[a mean-field microkinetic model on RPBE//rev-vdW-DF2 (worse than guessing on published processes)] PtSi deposition on the Si-terminated (011) face of PtSi (indexed with b < a < c) by thermal ALD with successive exposures to Pt(CH2CHCH2)2, Si2Cl6 and H2, doses: 10 Pa for 2 s then 100 Pa for 10 s then 100 Pa for 10 s, with 5 s purges (remark: this model missed its lab check; growth from the precursor alone may be false; the model has no sink for the precursor's carbon, so any that stays limits growth; saturation is unsure, as dense layers rebuild the surface; self-limited growth, off the film's composition): net areal density of Pt atoms added per cycle at 400 °C = 2.9 atoms/nm², net areal density of Si atoms added per cycle at 400 °C = 0.00 atoms/nm²